Computed values

With r²SCAN, we obtain for Cu3 S5 Sc3 Se1 [P31m, no. 157] a m_e* of 0.81 m_0. With rVV10, we obtain for C31H19N3 [Cc, no. 9] (under 4.5 GPa pressure) an a-axis lattice constant of 15.95 angstrom, a unit-cell parameter b of 13.74 angstrom, a lattice constant c of 8.069 angstrom, a crystallographic density D_x of 1.639 g/cm^3, a mean NN distance of 1.164 angstrom and a shortest center-to-vertex distance in the H coordination polyhedron of 1.080 angstrom. Calculations on Bi2 O6 Sr1 [P-31m, no. 162] with LDA yield a calculated E_g (direct) of 1.495 eV. Calculations on Ag2 Al1 Hg1 Sc4 [R-3m, no. 166] (constrained to the Sc4Ag2ZnAl lattice) with PET-OMat-S (machine-learned potential) yield a bulk elastic modulus of 91 GPa. With PBEsol, we obtain for Ba3RuFe2Se9 [P-3m1] a mean atomic volume of 24 Å^3/atom. Calculations on Au1 Mn2 Pd1 Sb2 [P-4m2, no. 115] with mBEEF yield a mean atomic volume of 20 Å^3/atom. Calculations on Co1 Ir3 [Imm2, no. 44] (120° spin-spiral state) with HSE06 yield a net magnetic moment μ of 0.0 μB per atom. With LDA, we obtain for C8H2Cl4O4 [C2/m] (at 3 GPa) a hole effective mass (harmonic mean over directions) of 3.298 m_0.